Calculations on an ordered monolayer of the thiol C12H23F3S (R-SH → RS* + ½ H2, R = 12,12,12-trifluorododecyl) on adsorbate-free Al(111) surface (4.84 molecules/nm², 1 per cell) with BEEF-vdW on rev-vdW-DF2 geometries (remark: not checked against measurements; a thicker slab binds a little more weakly) yield a monolayer formation energy per molecule from the uncoated substrate and the vapor (negative values favorable) of -1.62 eV.